DFT results

r2SCAN+rVV10 gives a surface O atom (bonded to Ga, Zn and In, and to Mg of the adsorbate; 2.0 Å below the adsorbate-free surface's top heavy atom) beside reacted MgCp2 (split into C5H5Mg (on O and Zn) and C5H5 (on In)) on clean amorphous InGaZnO4 (adsorbate coverage of 0.86 per nm²) (remark: one small patch, and a learned potential made the glass; other products may be lower) a r(O-Ga) of 1.90 angstrom, a r(O-Zn) of 2.04 angstrom, a r(O-In) of 2.18 angstrom and a d(O–Mg_ads) of 1.95 angstrom.